Mn3 Si2 (I4/mmm, no. 139); r2SCAN meta-GGA; magnetic moment 1.72 μB/atom
Na2NiO2 (I4/mmm); r2SCAN+rVV10; magnetic moment 0.00 μB/atom
CsHgI3 (P4/mbm); r2SCAN+rVV10; magnetic moment 0.00 μB/atom
Au1 K1 S1 (Cmcm, no. 63); HSE06+D3; magnetic moment 0.00 μB/atom
Bi2 Li3 Sm1 (P-3m1, no. 164); DFT (PBE) (remark: 4f moments left out); magnetic moment 0.00 μB/atom
Ba7Ta6S21 (C2/c); r2SCAN meta-GGA; magnetic moment 0.00 μB/atom
Cu1 O6 Ra2 Te1 (I4/mmm, no. 139); r2SCAN meta-GGA; magnetic moment 0.00 μB/atom
Cu2 Mo1 Se4 (I-42m, no. 121); optB86b-vdW; magnetic moment 0.00 μB/atom
charge-ordered BaYCo2O5; r2SCAN meta-GGA; magnetic moment 0.00 μB/atom
LuAgS2 (I41md); r2SCANh; magnetic moment 0.00 μB/atom
Cs1 Hg1 In2 Sb3 (P4_2/mmc, no. 131); r2SCAN+rVV10; magnetic moment 0.00 μB/atom
Sr2OI2 (Ibam); r2SCAN meta-GGA; magnetic moment 0.00 μB/atom
NaCaYF6 (P3); r2SCAN+rVV10; magnetic moment 0.00 μB/atom
F6 Pb2 Sn1 (P3, no. 143); r2SCAN meta-GGA; magnetic moment 0.00 μB/atom
B9 Ga4 N9 Se4 (P3m1, no. 156); r2SCAN+rVV10; magnetic moment 0.00 μB/atom
Cl1 S3 (C2/m, no. 12); r2SCAN+D4; magnetic moment 0.00 μB/atom
Mn1 O4 Sn1 (P2_1/c, no. 14); r2SCAN+rVV10; magnetic moment 0.00 μB/atom
Ag2 Bi1 O3 (Pnn2, no. 34); r2SCAN meta-GGA; magnetic moment 0.00 μB/atom
Al1 Co4 Mn1 (Cmmm, no. 65); r2SCAN meta-GGA; magnetic moment 1.68 μB/atom
Eu1 Li3 Sb2 (P-3m1, no. 164); r2SCAN+rVV10; magnetic moment 0.00 μB/atom
Ta3B3C (Cmcm); r2SCAN meta-GGA; magnetic moment 0.00 μB/atom
Be8 K5 O12 Rb3 (R3, no. 146); r2SCAN+rVV10; magnetic moment 0.00 μB/atom
Ba1 K1 Li2 Te4 (I4mm, no. 107); r2SCAN meta-GGA; magnetic moment 0.00 μB/atom
H1 Li1 S1 (Cmc2_1, no. 36); r2SCAN meta-GGA; magnetic moment 0.00 μB/atom
Sc2Ir3Si5 (C2/c); r2SCAN meta-GGA; magnetic moment 0.00 μB/atom
ludwigite-type NiCo2O2(BO3); r2SCAN+U; magnetic moment 0.33 μB/atom
Co3 F15 Sc2 (C2/m, no. 12); DFT (PBEsol); magnetic moment 0.11 μB/atom
Ba1 Ra2 S2 Te1 (P-3m1, no. 164); r2SCAN+rVV10; magnetic moment 0.00 μB/atom
Ba1 Po2 Ra1 (Amm2, no. 38); r2SCAN meta-GGA; magnetic moment 0.00 μB/atom
Bi1 O6 Rb2 Ta1 (R-3m, no. 166); r2SCAN meta-GGA; magnetic moment 0.00 μB/atom
Na1 P2 Pb1 Se6 (R3, no. 146); r2SCAN meta-GGA; magnetic moment 0.00 μB/atom
tetragonal Mo2B; r2SCAN meta-GGA; magnetic moment 0.00 μB/atom